First-principles data

* ScHSSe (Cmc21): rev-vdW-DF2 frequency of the lowest Γ-point optical mode (negative values denote imaginary frequencies) 67.55 cm-1, E_onset (α = 10 μm⁻¹) 2.006 eV, reflectivity at 589 nm 31.05 %, real refractive index (589 nm) 3.371, extinction coefficient k at 589 nm 0.673, real refractive index (193 nm) 1.802
* SnBa2Te3 (P-3m1): PBEsol frequency of the lowest Γ-point optical mode (negative values denote imaginary frequencies) 39.69 cm-1